Simulation summary

The (11-20) facet of Hf$_{2}$CSe (space group R3m, #160) (5.1-Å-thick slab) was studied in HSE, where its theoretical bandgap energy equals 0.17 eV. The (11-20) facet of BaZn$_{2}$Sb$_{2}$ (space group P-3m1, #164) (9.1-Å-thick slab) was studied in GGA-PBEsol, where its theoretical bandgap energy equals 0.63 eV. Within HSE, the (001) facet of LaCoBC (space group P4/nmm, #129) (7.7-Å-thick slab) is found to have a theoretical bandgap energy of 0.00 eV. Within GGA-PBEsol, Ni$_{8}$Ga$_{2}$Sb (space group C2/m, #12) is found to have a theoretical bandgap energy of 0.00 eV.